First-principles data

Task: estimate the ωB97M-V//r²SCAN+rVV10 result for BH3 adsorbed on hydroxylated anatase TiO2(001), with 4.7 terminal OH per nm² (coverage 0.78 per nm², intact) (remark: not checked against measurements; the real surface's reconstruction is left out; at best metastable, as a reacted form is lower in r2SCAN+rVV10).
Answer: binding energy relative to ½ B2H6 (negative = more stable than ½ B2H6) -0.19 eV

Task: estimate the RPBE-D3(0) on r²SCAN+rVV10 geometries result for an isolated Ne atom on suspended monolayer h-BN with one B monovacancy (remark: r2SCAN+rVV10 missed its lab check on the few such cases measured).
Answer: adsorption energy E_ads in the physisorbed state (negative when bound) -0.042 eV

Q: What does r²SCAN+rVV10 give for BH3(ads) on surface-fluorinated monoclinic-phase HfO2(-111) with 18.3 F per 100 Å² (0.76 intact molecules per nm²) (remark: not checked against measurements; the surface is metastable, as it has a lower form)?
A: The binding energy relative to ½ B2H6 (negative = more stable than ½ B2H6) is 0.26 eV.

Q: What does r²SCAN+rVV10 give for one Ne atom on freestanding O-doped porous graphene (one C₆ ring removed, O substituting for the 6 rim atoms) (remark: r2SCAN+rVV10 missed its lab check on the few such cases measured)?
A: The adsorption energy E_ads in the physisorbed state (negative when bound) is -0.079 eV and the ΔE‡ for passage through the sheet from the physisorption well is 0.039 eV.

Task: estimate the r²SCAN+rVV10 result for one H2 molecule on free-standing monolayer 1H-WSe2 with one Se vacancy in the upper face (remark: r2SCAN+rVV10 missed its lab check on the few such cases measured; the molecule can also react with the sheet).
Answer: adsorption energy (in its physisorption well on the upper side, negative if bound) -0.076 eV

Task: estimate the rev-vdW-DF2 result for Al(CH3)2Cl/RuAl(110) (clean surface) (1.00 intact molecules per nm²) (remark: the same calculation in r2SCAN+rVV10 missed its lab check; at best metastable, as a reacted form is lower in r2SCAN+rVV10).
Answer: adsorption energy with respect to 1/2 (AlMe2Cl)2(g) -1.30 eV

Task: estimate the RPBE//r²SCAN+rVV10 result for the reaction AlCH3(g) → AlCH3* (adsorption of a growth species) on clean (11-20)-oriented AlN surface (lateral cell size 1.07 nm²) (remark: not checked against measurements).
Answer: adsorption energy (negative if bound) -2.02 eV

Task: estimate the HSE06-D3(BJ) on r²SCAN+rVV10 geometries result for one H2 molecule on free-standing graphene with a divacancy (remark: r2SCAN+rVV10 missed its lab check on the few such cases measured; the molecule can also react with the sheet).
Answer: adsorption energy E_ads in the physisorbed state (negative when bound) -0.062 eV